{"formula": "surface site with coordination number 5 on α-AlF3(01-12)", "case": "ligand transfer F* + SiCl4 → Cl* + SiFCl3, which hands Cl to a top Al atom (originally bonded to 5 F; already with 1 Cl in place of as many F), 1.92 nm² cell", "xc": "r2SCAN+rVV10", "remark": "other bonds change too; the ligand ends on another atom", "product Cl-Al separation across the intended bond [Å]": 3.67}
{"formula": "corundum (aluminum(III) oxide)", "case": "lanthanum substitutional on aluminum adjacent to an oxygen interstitial (La(Al)–O(i)), charge +2, spin 1, about C1 symmetry, nucleus: O with 3 Al at 1.85 to 1.95 Å and 1 La at 2.54 Å, 6.03 Å from the atom with the most spin", "xc": "r2SCAN on HSE06 geometries", "e²qQ/h for ¹⁷O [MHz]": 2.11, "local spin population from Voronoi analysis [electrons]": 0.083}
{"formula": "step in which adsorbed NiCl2 and adsorbed B react to give adsorbed NiCl and adsorbed BCl on Ni(111)", "xc": "rev-vdW-DF2", "remark": "this method missed its lab check; the saddle is only one stage's, and another may be higher; a lower path, on which other bonds change too, may exist; DFT didn't follow the whole path", "activation energy relative to the separately adsorbed reactants [eV]": 0.49}
{"formula": "single Na adatom on clean MgO(100)", "xc": "transition-state theory on r2SCAN+rVV10", "remark": "this method missed its lab check on barriers; only a scale, as the barrier is under 3 kT", "adatom hop rate per path along the easy diffusion direction at 400 °C [s⁻¹]": 3.9e+11}
{"formula": "hafnium(IV) oxide (HfO2)", "sg": "#29", "case": "tungsten substitutional on hafnium (W(Hf)), charge -1, spin 3/2, about C1 symmetry, nucleus: O with 2 Hf at 2.01 to 2.11 Å and 1 W at 2.07 Å, 2.07 Å from the atom with the most spin", "xc": "r2SCAN on HSE06 geometries", "remark": "the electron may be partly the host's own", "local spin population from Voronoi analysis [electrons]": 0.113}
{"formula": "Zr on Pt's site in free-standing monolayer 1T-PtSe2", "xc": "HSE06 hybrid DFT", "remark": "such values missed their lab check", "donor level (+/0) above E_v [eV]": -0.12, "donor level (+/0) below E_c [eV]": 2.10, "vacuum-referenced (+1/0) charge transition level [eV]": -6.25, "acceptor level (0/−) above E_v [eV]": 2.09, "acceptor level (0/−) below E_c [eV]": -0.11, "vacuum-referenced (0/-1) charge transition level [eV]": -4.04}
{"formula": "wurtzite aluminium nitride", "case": "calcium substitutional on aluminum adjacent to a magnesium substitutional on aluminum (Ca(Al)–Mg(Al)), charge 0, spin 1, about Cs symmetry, nucleus: N with 2 Al at 1.87 Å, 1 Mg at 2.06 Å and 1 Ca at 2.25 Å, 3.77 Å from the atom with the most spin", "xc": "DD-PBE0 on HSE06 geometries", "remark": "the ground state is unsure", "¹⁴N isotropic hyperfine coupling constant [MHz]": 9.65, "axial part b of the ¹⁴N hyperfine interaction (A∥ = a_iso + 2b) [MHz]": 17.4, "¹⁴N NQCC [MHz]": 5.61, "local spin population from Voronoi analysis [electrons]": 0.744}
{"formula": "4H-carborundum", "case": "beryllium substitutional on silicon adjacent to interstitial fluorine (Be(Si)–F(i)), 4H polytype, charge 0, spin 1/2, on the hexagonal site of Si, about Cs symmetry, nucleus: Si with 4 C at 1.84 to 1.89 Å, 1.84 Å from the atom with the most spin", "xc": "DD-PBE0 on HSE06 geometries", "local spin population from Voronoi analysis [electrons]": 0.011}
{"formula": "freestanding ZrO2 membrane with (101) faces and 6 cation layers, derived from the tetragonal P42/nmc polymorph", "case": "indexed on a 3.6 × 3.6 × 5.2 Å cell, bare, doped with 2 Y for Zr and 1 O vacancy per 45 Å² cell, dopants in the second cation layer", "xc": "r2SCAN+rVV10", "remark": "not checked against measurements", "mean change on doping in the bond vectors of cation layer 1, counted from the face near the dopants [Å]": 0.53, "mean change on doping in the bond vectors of cation layer 2, counted from the face near the dopants [Å]": 0.31, "mean change on doping in the bond vectors of cation layer 3, counted from the face near the dopants [Å]": 0.10, "mean change on doping in the bond vectors of cation layer 4, counted from the face near the dopants [Å]": 0.04, "mean change on doping in the bond vectors of cation layer 5, counted from the face near the dopants [Å]": 0.02, "mean change on doping in the bond vectors of cation layer 6, counted from the face near the dopants [Å]": 0.01}
{"formula": "wurtzite GaN", "sg": "P63mc", "case": "Be on Ga's site next to P on N's site, in its lowest form at each charge", "xc": "HSE06 hybrid DFT", "remark": "not checked against measurements", "formation energy change ΔE_form of the defect in charge state 0 for a -1.5% hydrostatic change in cell volume [meV]": 111, "formation energy change ΔE_form of the defect in charge state 0 for a +1.5% hydrostatic change in cell volume [meV]": -112, "strain-induced shift in formation energy under -2% in-plane biaxial strain on (001), charge state q = 0 [meV]": 158, "strain-induced shift in formation energy under +2% in-plane biaxial strain on (001), charge state q = 0 [meV]": -208, "formation enthalpy change of the defect in charge state 0 with uniaxial loading along [100] to -1% strain, preferred orientation [meV]": 18, "formation enthalpy change of the defect in charge state 0 with uniaxial loading along [100] to +1% strain, preferred orientation [meV]": -43}
{"formula": "bare (111)-oriented iridium surface", "case": "Cl atom (in Cl2MoO; bonded to Mo, and to Ir of the surface) of the adsorbed product of the step MoO2Cl2 → MoOCl2* + O*, coverage 0.98 per nm²", "xc": "PBEsol ΔSCF on r2SCAN+rVV10 geometries", "remark": "not checked against measurements; the product may have lower forms", "Cl 2p3/2 BE shift (after adding the work function of the surface without adsorbates, reference: Cl attached to Mo in MoO2Cl2 vapor) [eV]": -2.21}
{"formula": "polar orthorhombic (Pca21) HfO2 with Al on 6.25% of the cation sites and W on 3.12% of the cation sites", "case": "stress-free, one quasi-random Hf29Al2WO64 cell, uniform polarization reversal with oxygen crossing the cation planes, through Pbcm", "xc": "DFT-LDA", "remark": "the same calculation in r2SCAN+rVV10 missed its lab check; real films switch at far lower fields", "E_c (intrinsic, max. path slope, forward) [MV/cm]": 17.4, "ideal coercive field from the steepest point of the switching energy profile, backward [MV/cm]": 15.5}
{"formula": "amorphous Al2O3 on β-Ga2O3(-201)", "case": "O atom (bonded to 3 Ga at 1.88 to 1.91 Å; 2.7 Å from the defect's centre; 1.0 Å into the β-Ga2O3 from the interface) at interstitial H (charge -1; 1.1 Å into the amorphous Al2O3 from the interface) in a stack", "xc": "HSE06 hybrid DFT", "remark": "one small model of the interface; the glass has partly ordered", "oxygen partial atomic charge (IAO scheme, ground state) [e]": -0.77}
{"formula": "zirconium(IV) silicate (ZrSiO4)", "sg": "#141", "case": "fluorine substitutional on oxygen adjacent to a lanthanum substitutional on zirconium (F(O)–La(Zr)), charge -1, spin 1/2, about Cs symmetry, nucleus: O with 1 Si at 1.62 Å and 2 Zr at 2.06 to 2.35 Å, 2.35 Å from the atom with the most spin", "xc": "DD-PBE0 on HSE06 geometries", "remark": "this charge is never the stable one", "isotropic part of the ¹⁷O hyperfine tensor [MHz]": 1.10, "axial component of the ¹⁷O hyperfine tensor, (A∥ − A_iso)/2 [MHz]": -1.03, "e²qQ/h for ¹⁷O [MHz]": -3.03, "local spin population from Voronoi analysis [electrons]": 0.013}
{"formula": "polar orthorhombic (Pca21) HfO2 with Y on 3.12% of the cation sites and F on 1.56% of the anion sites", "case": "stress-free, one quasi-random Hf31YO63F cell", "xc": "HSE06 hybrid DFT", "remark": "not checked against measurements", "bulk modulus (Voigt–Reuss–Hill average) [GPa]": 218, "shear modulus G (VRH) [GPa]": 116}
{"formula": "amorphous In-Ga oxide (In:Ga = 1:5)", "case": "O atom (bonded to 1 In and 2 Ga; 3.56 Å from the defect) (the lower in coupling of 2 such) at an O vacancy holding one H (charge +1; as H on metal; the missing O was bonded to 3 Ga; nearest metals Ga at 1.8 Å, Ga at 1.9 Å, Ga at 2.2 Å, Ga at 3.6 Å and Ga at 3.8 Å)", "xc": "HSE06 on r2SCAN geometries", "remark": "such values missed their lab check; a learned potential made the glass", "NQCC C_Q for ¹⁷O [MHz]": 5.59}
{"formula": "amorphous InGaZnO_x (In/Ga/Zn molar ratio 2/1/1)", "case": "O atom (bonded to 2 In and 1 Ga; 3.73 Å from the defect) at interstitial H (charge -1; as a hydroxyl; nearest metals Ga at 2.2 Å, Zn at 2.3 Å, In at 2.4 Å, In at 3.0 Å and In at 3.0 Å)", "xc": "HSE06 on r2SCAN geometries", "remark": "such values missed their lab check; a learned potential made the glass; it may ionize in a larger cell; metals trap two of the electrons, and in HSE06 such forms are almost never as stable as charge +1", "NQCC C_Q for ¹⁷O [MHz]": 3.96}
{"formula": "dissociation of adsorbed N2O to adsorbed N2 and O on Mo(110) with 2.3 preadsorbed acetylacetonate ligands per nm²", "case": "1.75 nm² cell, acac: acetylacetonate", "xc": "rev-vdW-DF2", "remark": "this method missed its lab check on clean surfaces' barriers; the layer has a lower arrangement that the search missed; the layer rearranges into a higher form than its reference, and a lower one may exist", "apparent activation energy relative to the gas-phase reactant [eV]": -2.80}
{"formula": "I loss from SiI2N(CH3)2* to give SiIN(CH3)2* and I* on the Si-terminated (210) facet of HfSi (axis convention b < c < a)", "xc": "optB88-vdW//rev-vdW-DF2", "remark": "the same calculation in rev-vdW-DF2 missed its lab check; no saddle, as the path falls straight to the products", "ΔE_max of the proposed path vs. adsorbed reactant [eV]": 0.09}
{"formula": "amorphous In-Ga-Zn oxide (In:Ga:Zn = 1:2:1)", "case": "Ga atom (bonded to 4 O; 3.88 Å from the defect) at an O vacancy holding one H (charge +1; as H on metal; the missing O was bonded to 1 In and 2 Ga; nearest metals Ga at 1.8 Å, Ga at 2.2 Å, In at 3.3 Å, In at 3.4 Å and Ga at 3.5 Å)", "xc": "HSE06 on r2SCAN geometries", "remark": "such values missed their lab check; a learned potential made the glass", "⁷¹Ga quadrupolar coupling constant C_Q [MHz]": -13.3}
{"formula": "hafnium zirconate (HfZrO4)", "sg": "#7", "case": "yttrium substitutional on zirconium adjacent to a missing oxygen atom (Y(Zr)–v(O)), on the O site with 1 Hf + 2 Zr neighbours at a mean 2.11 Å, net spin 0 μB at charge -1 and 1 μB at charge -2, in a metastable form at charge -1", "xc": "r2SCAN meta-GGA", "remark": "one charge is never the lowest (negative U); the pair isn't bound at some charges; from an extrapolated curve; such values missed their lab check", "E(q = -2, R_eq of q = -1) − E(q = -2, R_eq of q = -2) [eV]": 0.68, "dimensionless Huang–Rhys coupling constant S for the defect relaxing in charge state -2 from its charge -1 geometry": 18}
{"formula": "diamond-cubic germanium", "case": "substitutional silicon adjacent to interstitial hydrogen (Si(Ge)–H(i)), at the measured lattice, charge 0, spin 1/2, about C3v symmetry, nucleus: Ge with 4 Ge at 2.44 to 2.45 Å, 8.41 Å from the atom with the most spin, mean of 3 alike", "xc": "HSE06 hybrid DFT", "remark": "this charge is never the stable one; probably depends on the cell's size", "local spin population from Voronoi analysis [electrons]": 0.012, "integrated s spin density inside the atomic PAW sphere [electrons]": 0.004, "net p-electron spin within the atom's projector augmented-wave sphere [electrons]": 0.004}
{"formula": "Al2O3 on Al0.25Ga0.75N(0001)", "case": "Ga atom (bonded to 1 F at 1.83 Å and 3 N at 1.92 to 1.93 Å; bonded to the added F; 1.1 Å into the Al0.25Ga0.75N from the interface at the Ga face (0001) of Al0.25Ga0.75N) at a Ga dangling bond (backed by three N) with added F (charge 0; 0.2 Å into the Al0.25Ga0.75N from the interface at the Ga face (0001) of Al0.25Ga0.75N) in a stack", "xc": "r2SCAN ΔSCF on HSE06 geometries", "remark": "atoms' shifts narrowly missed their lab check; one small model of the interface; the glass has partly ordered", "ΔE_B(Ga 2p) with respect to the mean E_B inside the Al0.25Ga0.75N without the defect [eV]": 0.50}
{"formula": "Ta–O bond cleavage in TaO(OH)2-OTaO(OH)2 (a cluster model of Ta2O5) by HCl in aqueous solution", "case": "3 further explicit waters, etchant at 1 mol/L, its parts already together, a path on which the metal first binds the new group", "xc": "r2SCAN-D4/SMD//B3LYP-D4", "remark": "this method missed its lab check; the change with temperature is unreliable; rough, as its top isn't a saddle; the metal has fewer neighbors than in many solids, so may react far more easily than its film; the metal may hold too few waters; ωB97M-V's barriers on metals are below measured ones; forms with a further bridge, which can be much lower, were left out", "log10 of the Eyring rate constant per bond (s⁻¹) at 80 °C and 1 M preassociated etchant": 3.5}